DFT results

At the transition-state theory on r2SCAN+rVV10 level, the reaction O-H* + Ru(tmm)(CO)3 → O-Ru(CO)3(tmm·H)* (Ru(tmm)(CO)3 = tricarbonyl(trimethylenemethane)ruthenium) at a full inhibitor layer of bis(dimethylamino)dimethylsilane (bound by SiMe2(NMe2)2 + H* → SiC4H12N* + C2H7N; 0.7 per nm²) on methylated amorphous SiO2 (a model of SiOCH), with 2.8 Si-CH3 and 1.4 OH per nm² (1.45 nm² cell, gas at 10 Pa) (remark: not checked against measurements; one patch of a glass that a learned potential made; the product can fall back, so it assumes a further step that takes 1 s; the slab may have a lower form; with estimated vibrations) shows a log10 of the net turnover frequency in s⁻¹ at 150 °C, neglecting competing reactions of -19.5, a log10 of the net turnover frequency in s⁻¹ at 250 °C, neglecting competing reactions of -18.4 and a log10 of the net turnover frequency in s⁻¹ at 350 °C, neglecting competing reactions of -17.7.